Simulation summary

Crystal & Symmetry & Functional & Remark & Formation enthalpy [eV atom⁻¹] \\
\hline
Ti$_{2}$NAs & R3m, rhombohedral & MACE-MPA-0 (machine-learned potential) & - & -1.27 \\
Re$_{2}$MoS$_{5}$Te & P3m1, trigonal & r2SCAN+D3(BJ) & doubtful & -0.51 \\
VW & Pm$\bar{3}$m, cubic & RPA@r2SCAN & - & -0.03 \\
Mg2BeTe3 & Cc & PBEsol+D3(BJ) & - & -0.57 \\
SrNi$_{2}$In$_{2}$ & I4/mmm, tetragonal & PET-OMat-S (machine-learned potential) & - & -0.20 \\
Ca$_{2}$Zn$_{3}$ & Immm, orthorhombic & mBEEF & doubtful: it includes the strain energy of another functional's geometry & -0.28 \\
Li$_{2}$CaCl$_{2}$Br$_{2}$ & Cmmm, orthorhombic & HSE & - & -2.03 \\
KLiCu$_{2}$Br$_{4}$ & I222, orthorhombic & vdW-DF-C09 & - & -1.18 \\